crystal	space group	functional	average volume per atom [Å³/atom]
tetragonal Ge4Pb	I-4m2, No. 119	MACE-MPA-0 (machine-learned potential)	26.6
rhombohedral HgTe2Zn	R-3m, No. 166	DFT-PBEsol	24.9